{"formula": "ScOsSi(11-21) slab", "sg": "No. 189", "xc": "RPBE", "adsorption energy of intact N2 (RPBE) [eV]": -0.42}
{"formula": "MgW2S7", "sg": "C2", "case": "(001) surface", "xc": "r2SCAN+rVV10", "surface formation energy [J/m2]": 0.09}
{"formula": "L12 zirconium trialuminide", "xc": "two-component LDA", "defect-free positron lifetime τ_bulk [ps]": 151}
{"formula": "Ca3H2F4", "sg": "No. 164", "xc": "r2SCAN+rVV10", "net magnetic moment μ [μ_B/atom]": 0.00}
{"formula": "Ge, doped with 10^20.45 cm⁻³ Ga and 10^20 cm⁻³ Sn, grown at 900 °C", "xc": "r2SCAN", "log₁₀ of the hole density in cm⁻³": 20.45, "log₁₀ of the solute saturation concentration in cm⁻³": 20.94, "supersaturation of the dopant [eV]": -0.377}
{"formula": "LaPtInGe", "sg": "No. 71", "xc": "r2SCAN", "atomic volume [Å³/atom]": 23.0}
{"formula": "BaAl4(112) slab", "sg": "No. 139", "xc": "r2SCAN+rVV10", "vacuum work function [eV]": 3.61}
{"formula": "LiNO3 (lithium nitrate)", "sg": "No. 167", "case": "ion: Li, by: vacancy, directions: 3", "xc": "rev-vdW-DF2 (on a learned potential's structures, which DFT didn't relax again where its forces were small, with any size correction from that potential's own relaxations)", "lithium vacancy migration energy for three-dimensional diffusion [eV]": 0.78}